Simulation summary

We ran r2SCAN meta-GGA on S$_{3}$SeSnV (Pm) and found that its electronic DOS in a window of about ±0.2 eV centered on the Fermi energy is 0.353 states/eV per atom, its spin polarization P close to the Fermi level is 73.47 % and its largest on-site spin moment is 1.222 μB.
We ran SCAN+rVV10 on the Mn-Cu compound MnCu$_{3}$ (Pm$\bar{3}$m) (remark: not the ground state) and found that its electronic DOS in a window of about ±0.2 eV centered on the Fermi energy is 0.449 states/eV per atom, its mean Fermi velocity ⟨v$_{F}$⟩ is 6.164 10⁵ m/s, its spin polarization P close to the Fermi level is -31.35 % and its largest on-site spin moment is 4.007 μB.
When UCuP2 (I4/mmm) is calculated with HISS, the electronic DOS in a window of about ±0.2 eV centered on the Fermi energy is 0.200 states/eV per atom, the spin polarization P close to the Fermi level is 31.41 % and the largest on-site spin moment is 1.832 μB.
When the Mg-V-Co-Ga compound MgVCo$_{4}$Ga$_{2}$ (P4/mmm) is calculated with DFT-LDA, the electronic DOS in a window of about ±0.2 eV centered on the Fermi energy is 1.005 states/eV per atom and the largest on-site spin moment is 0.001 μB.
We ran r2SCAN meta-GGA on the Sc-Zn compound ScZn$_{5}$ (P6/mmm) and found that its electronic DOS in a window of about ±0.2 eV centered on the Fermi energy is 0.332 states/eV per atom.
When In2B2As3Bi (Fmm2) is calculated with r2SCAN meta-GGA, the electronic DOS in a window of about ±0.2 eV centered on the Fermi energy is 0.420 states/eV per atom.
When Sr3Al2In4 (C2/m) is calculated with HSEsol, the electronic DOS in a window of about ±0.2 eV centered on the Fermi energy is 0.300 states/eV per atom.
We ran WC on CaRh3Si2 (P6/mmm) and found that its electronic DOS in a window of about ±0.2 eV centered on the Fermi energy is 0.298 states/eV per atom.